DFT results

(210)-oriented ordered Hg0.25Zn0.75Se surface (space group Pmn21, orthorhombic) by r2SCAN meta-GGA → surface energy σ 0.31 J/m²
TlDy3Te2 (space group Immm) by Boltzmann equation in r2SCAN (remark: without scattering by electrons; metallic, and in good metals electrons carry most of the heat; the lattice part leaves out scattering by electrons, so may be too high) → ratio of maximum to minimum directional lattice thermal conductivity at room temperature from the Boltzmann transport equation with the r2SCAN functional 1.90, lowest directional κ_L at room temperature (r2SCAN) 7.76 W/m-K, Tr(κ_L)/3 at room temperature from DFT (r2SCAN) and the Boltzmann transport equation 10.33 W/m-K
V-Sn compound V3Sn (space group Cmcm, orthorhombic), wavelength: 555, thickness: 200 by DFT (PBEsol) → CIELAB yellow-blue coordinate b* 1, C* 2, total solar absorptance of a smooth, flat surface 41 %, daylight transmittance at a film thickness of 200 nm 0.00 %, width of the energy window where the principal components of Re ε differ in sign 0.00 eV, reflectance contrast between polarisations at 555 nm 10 points
PrGaSi (space group Cmcm) by r2SCAN meta-GGA (remark: 4f moments left out) → magnetic moment 0.00 μB/atom
(210)-oriented SbTe3 surface (space group P4/mmm, tetragonal) by r2SCAN+rVV10 → surface energy σ 0.31 J/m²
Mg-Ag-In compound Mg2Ag6In (space group P42/mnm, tetragonal), gap: HSE06, wavelength: 365, period: 100, width: 30, height: 150 by Meep, on PBEsol → extinction ratio of the wire grid at 365 nm 18.3 dB, optical transmission through the wire-grid polarizer (WGP) at 365 nm 66 %
lanthanum lead oxide (La2PbO) (space group P4/nmm, tetragonal) by HSE06 hybrid DFT → density ρ 7.77 g/cm³, decomposition energy (negative if stable) 10 meV per atom
sodium tantalum nitride (NaTaN2) (space group R-3m, rhombohedral), gap: HSE06, wavelength: 589, thickness: 500 by r2SCAN with independent particles and HSE06's gap, at long wavelengths → index of refraction n(λ → ∞) at the independent-particle level 2.698, independent-particle birefringence Δn in the long-wavelength limit 0.587